{"formula": "trigonal Cu2GeS4Sr", "sg": "P3121", "xc": "hybrid DFT (HSE06)", "calculated smallest direct band-gap energy E_g,dir [eV]": 2.51, "calculated band gap including spin-orbit coupling [eV]": 2.48, "crystal density [g/cm^3]": 4.11, "energy above the lowest-energy combination of other phases [meV/atom]": -34, "observed": "Cu2GeS4Sr (trigonal): band gap 2.8 eV, density 4 g/cm³ (directly measured density)"}